DFT results

r2SCAN predicts that orthorhombic Ga5Rh6Mg [Immm] has an ε_1 at 633 nm of 3.6 and an imaginary part of the relative permittivity at 633 nm of 16.
r2SCAN predicts that orthorhombic InRh6Y5 [Immm] has a shear modulus G of 41.4 GPa, an E of 112 GPa, a Poisson's ratio of 0.35, a D_calc of 8.46 g/cm³, a bulk modulus of 123 GPa and an A_U of 0.02.
r2SCAN gives CsAlF4 [I4/mcm] an E_hull of 8 meV atom⁻¹, a cohesive energy of 4.94 eV atom⁻¹ and a D_calc of 4.20 g/cm³.
r2SCAN predicts that tetragonal GaIrSc2 [P4/mmm] has a volume-normalized absorption cross section of a small nanosphere in water (400–700 nm) of 15 μm²/μm³ and a volume-normalized absorption cross section of a small nanosphere in water (700–1350 nm) of 4.8 μm²/μm³.
r2SCAN+U gives monoclinic Fe2LuO4 [Pm] an electron m* (∥ a) of 1.6 m_e.
r2SCAN+rVV10 gives orthorhombic H2SO5 [Pbca] a V_zz(S) of -6.41 ×10²¹ V/m², an electric field gradient asymmetry η at the sulfur nucleus of 0.76, a S NQCC (absolute value) of 10.8 MHz and a highest nuclear quadrupole resonance frequency of sulfur of 5.88 MHz.
r2SCAN predicts that orthorhombic NiCoP2 [Pmc2_1] has an average atomic basin volume of cobalt from Bader analysis of 9.5 Å^3, an average atomic basin volume of nickel from Bader analysis of 9.7 Å^3 and an average atomic basin volume of phosphorus from Bader analysis of 14.0 Å^3.
r2SCAN gives orthorhombic CuPt2Fe [Pmmm] an elastic stiffness C11 of 323 GPa, an elastic stiffness C12 of 203 GPa, an elastic stiffness C13 of 123 GPa, an elastic stiffness C22 of 270 GPa, an elastic stiffness C23 of 185 GPa and an elastic stiffness C33 of 361 GPa.
r2SCAN gives rhombohedral InTlCd2La4 [R-3m] a n(La 5d) per atom summed over filled states of 2.3, a lanthanum 5d band centre (filled states only, Fermi level at zero) of -1.56 eV, a n(La 4f) per atom summed over filled states of 0.1, a lanthanum 4f band centre (filled states only, Fermi level at zero) of -0.96 eV, a n(Cd 4d) per atom summed over filled states of 9.9 and a cadmium 4d band centre (filled states only, Fermi level at zero) of -9.04 eV.
r2SCAN predicts that orthorhombic Ru2Nb3Ta [Cmmm] has an ε_1 at 633 nm of -4.8 and an imaginary part of the relative permittivity at 633 nm of 42.
r2SCAN predicts that SrMg4Ir2 [P42/mnm] has a n(Ir 5d) per atom summed over filled states of 8.9 and an iridium 5d band centre (filled states only, Fermi level at zero) of -1.82 eV.
r2SCAN gives V4Al3 [I4/mmm] a dip position in the reflection spectrum of 570 nm and a dip reflectance of 49 %.